Computed values

At the r2SCANh level, FeSbS in P2_1/c shows a computed lowest direct band-gap energy E_dir of 1.542 eV. At the HISS+SOC level, CsO2Cl in Cmcm shows a computed lowest direct band-gap energy E_dir of 5.361 eV.